r2SCAN molecular dynamics run on Si(100)-(2×1) with F-saturated dimers (1 F on each dimer Si), one impact of a neutral 25 eV Kr atom, impinging along the normal, aimed 0.1 Å from the highest Si, with the line 0.59 Å from an F atom 1.5 Å over the top and 0.10 Å from an Si atom in the top level, surface at 0 K, depths below the host's highest atom (above it negative) (remark: one trajectory, not a mean) finished: ΔPE at 69.9 fs = 8.59 eV, ΔPE at 180.5 fs = 17.82 eV, ΔPE at 303.5 fs = 13.90 eV, ΔPE at 411.5 fs = 12.60 eV, ΔPE at 519.5 fs = 11.35 eV, ΔPE at 561.5 fs = 10.54 eV
r2SCAN molecular dynamics run on uncovered (1̄11) face of HfO₂ in the monoclinic phase, one impact of a neutral 25 eV F atom, along the surface normal, aiming point 0.1 Å from the uppermost Hf atom, trajectory missing O at the top by 1.69 Å and Hf 0.9 Å below the top by 0.10 Å, 0 K slab, depth d > 0 below the host's highest atom, d < 0 above it (remark: the pseudopotentials make the closest collision's repulsion too high; the total energy wasn't well conserved; one trajectory, not a mean) finished: ΔPE at 0.6 fs = -0.18 eV, ΔPE at 4.5 fs = -0.34 eV, ΔPE at 8.4 fs = -0.85 eV, ΔPE at 12.3 fs = -1.62 eV, ΔPE at 16.2 fs = 6.53 eV, ΔPE at 23.9 fs = -0.77 eV